Computed values

a free-standing (010) film of 6 cation layers cut from monoclinic (P21/c) Hf0.5Zr0.5O2, Hf and Zr in alternate planes, at -1.5% biaxial strain, bare; PBEsol on r²SCAN+rVV10 geometries (remark: not checked against measurements); γ_surf (mean of both faces, relative to the equally strained crystal): 1.37 J/m²; E_rel (ref. bulk m-phase, P21/c, at zero strain): 379.8 meV per cation; energy of the equally strained parent crystal relative to the unstrained bulk monoclinic (P21/c) phase: 11.6 meV per cation; abs. face-to-face vacuum-level offset: 0.03 eV